Computed values

Task: estimate the LAK on r2SCAN geometries result for an O atom (bonded to 2 In, 1 Ga and 1 Zn; 3.49 Å from the defect) at interstitial H (charge +1; as a hydroxyl; nearest metals In at 2.5 Å, Zn at 2.6 Å, Zn at 2.8 Å, Ga at 2.9 Å and Zn at 3.2 Å) in InGaZnO4 (amorphous, low density, 5.53 g/cm³) (remark: such values missed their lab check; a learned potential made the glass).
Answer: ¹⁷O NMR quadrupolar coupling parameter C_Q -2.10 MHz

Task: estimate the LAK on r2SCAN geometries result for an O atom (bonded to 2 Ga and 1 Zn; to 1 In and 2 Ga without the defect; 2.58 Å from the defect) at an O vacancy (charge +2; the missing O was bonded to 2 Ga and 1 Zn; nearest metals Zn at 2.2 Å, Ga at 2.3 Å, Ga at 2.6 Å, Zn at 3.3 Å and Zn at 3.5 Å) in amorphous InGaZnO_x (In/Ga/Zn molar ratio 1/2/1) (remark: such values missed their lab check; a learned potential made the glass).
Answer: ¹⁷O NMR quadrupolar coupling parameter C_Q 4.19 MHz